Calculated properties

| formula | symmetry | method | net magnetic moment μ [Bohr magnetons per atom] |
|---|---|---|---|
| (NO2)(SO3F) | R3m, rhombohedral | rev-vdW-DF2 | 0.00 |
| Cs3Ge | C2 | DFT (r2SCAN) | 0.00 |
| Nb2MoO8 | P21, monoclinic | r²SCAN+rVV10 | 0.00 |
| NaLi3CuAgSb2 | Pmm2, orthorhombic | r²SCAN+rVV10 | 0.00 |
| Ba3MgGeN4 | Pnna, orthorhombic | DFT (r2SCAN) | 0.00 |
| Ag5Ta3F20 | Cmm2, orthorhombic | hybrid DFT (HSE06) | 0.00 |
| FeIr7 | Fm-3m, cubic | DFT (r2SCAN) | 0.00 |
| ScHf3N | Pmn21, orthorhombic | DFT (r2SCAN) | 0.00 |
| Li2ZrMoO6 | R3, rhombohedral | r²SCAN+U | 0.00 |
| LaCuTeSe | P21/c, monoclinic | r²SCAN+rVV10 | 0.00 |
| TlTe (thallium monotelluride) | R3m, rhombohedral | r²SCAN+rVV10 | 0.00 |
| Rb2Na2Sn2Sb2BrCl | R3m | HSE06+D3 | 0.00 |
| Ba2Fe4OS5 | Pmm2 | DFT (r2SCAN) | 0.00 |
| Ba2CaAl2O6 | R-3m, rhombohedral | DFT (r2SCAN) | 0.00 |
| MgBi2 | Cmcm, orthorhombic | r²SCAN+rVV10 | 0.00 |
| Li2MgHfNb2W3O18 | P3, trigonal | DFT (r2SCAN) | 0.00 |